First-principles data

crystal & system & theory & remark & result \\
\hline
the reaction NH2* → NH* + H* on Mo(110) precovered with 7.1 NH per nm² & 1.12 nm² cell & harmonic transition-state theory on optB88-vdW//rev-vdW-DF2 & the same calculation in rev-vdW-DF2 missed its lab check on clean surfaces' barriers; the layer has a lower arrangement that the search missed; the barrier may be too high, as the path starts above the reactants' lowest state; the layer rearranges into a lower form than its reference; the search may have missed a lower arrangement of the layer & log10 of the forward rate constant in s⁻¹ at 200 °C 7.6; log10 of the forward rate constant in s⁻¹ at 300 °C 8.5; log10 of the forward rate constant in s⁻¹ at 400 °C 9.2 \\
CH₂NCCH* → CHCNCH* + H* on Ru(101̄1) & - & harmonic transition-state theory on optB88-vdW//rev-vdW-DF2 & the same calculation in rev-vdW-DF2 missed its lab check on barriers & log10 of the forward rate constant in s⁻¹ at 200 °C 6.6; log10 of the forward rate constant in s⁻¹ at 300 °C 7.8; log10 of the forward rate constant in s⁻¹ at 400 °C 8.6; 300 °C reverse rate constant per site at unit coverages, log10(k/s⁻¹) 7.7; reactive sticking coefficient at 300 °C (log10) 0.0 \\
the reaction CHCHCHCHC* → CCHCHCHC* + H* on Ir(111) & - & harmonic transition-state theory on rev-vdW-DF2 & this method missed its lab check on barriers & log10 of the forward rate constant in s⁻¹ at 200 °C 9.1; log10 of the forward rate constant in s⁻¹ at 300 °C 9.9; log10 of the forward rate constant in s⁻¹ at 400 °C 10.5; 300 °C reverse rate constant per site at unit coverages, log10(k/s⁻¹) 6.2 \\
reaction Rh(cod)(Cp)* + O* → Rh(cyclo[CH2CH2CHCHCH2CHCHCH])(Cp)* + OH* on Rh(211) & cod: 1,5-cyclooctadiene & harmonic transition-state theory on r²SCAN+rVV10//rev-vdW-DF2 & the same calculation in rev-vdW-DF2 missed its lab check on barriers; the slab's lower magnetic state isn't used & log10 of the forward rate coefficient in s⁻¹ per surface site at 200 °C, for unit coverages of the reactants 0.8; log10 of the forward rate coefficient in s⁻¹ per surface site at 300 °C, for unit coverages of the reactants 2.9; log10 of the forward rate coefficient in s⁻¹ per surface site at 400 °C, for unit coverages of the reactants 4.5; 300 °C reverse rate constant per site at unit coverages, log10(k/s⁻¹) -9.9 \\